| formula | symmetry | case | functional | remark | result |
|---|---|---|---|---|---|
| GaPdMn₂N (gallium palladium manganese nitride) | P4/mmm, No. 123 | with the lattice vectors of FePdMn₂N | DFT-HSE06 | - | computed electronic band gap 0.00 eV |
| SrZn4Ge3 | P4/mmm | - | optB88-vdW | - | computed electronic band gap 0.00 eV |
| BaPtZnGa2 | I-4m2 | - | BLYP | - | volume per atom 24.1 Å^3/atom |
| ordered Mg₀.₂₅Zn₀.₇₅Co | P4/mmm, No. 123 | - | DFT-r2SCAN | - | unit-cell edge length a 3.595 Å; lattice constant c 7.783 Å; mass density 7.529 g/cm3; mean nearest-neighbor separation 2.542 Å |
| Lu₉Al₃O₂ (lutetium aluminum oxide) | P3̄m1, No. 164 | - | DFT-r2SCAN | doubtful: it includes the strain energy of another functional's geometry | ΔHf -1.06 eV/atom |
| AgZn₂GaS₄ (silver zinc gallium sulfide) | Ama2, No. 40 | - | N12-SX | - | computed electronic band gap 1.59 eV |
| ScRh₅Sb (scandium rhodium antimonide) | P4/mmm, No. 123 | - | RPA@r2SCAN | - | ΔHf -0.38 eV/atom |
| ordered Sn₀.₂Si₀.₈ | I4̄m2, No. 119 | +2% (001) biaxial strain, out-of-plane dimension fixed | DFT-r2SCAN | - | mean nearest-neighbor separation 2.454 Å; shortest Sn nearest-neighbour distance 2.583 Å; maximum first-shell bond length around tin 2.584 Å |
| MnPtPdNi5 | P4/mmm | - | PET-OMat-S (machine-learned potential) | - | minimum optical phonon frequency ω_min at the Γ point (imaginary modes negative) 112.0 1/cm |
| ordered Mg₀.₂Zn₀.₈O | Immm, No. 71 | - | DFT-PBEsol | without LO-TO splitting | ω_max(Γ) 526 1/cm |
| Pb₄HgSeTe₄ | I4/mmm, No. 139 | - | SCAN+rVV10 | - | ΔHf -0.30 eV/atom |
| triiron aluminide | Fm3̄m, No. 225 | -1.2% uniaxial strain parallel to [111] | DFT-PBEsol | - | volume per atom 11.3 Å^3/atom |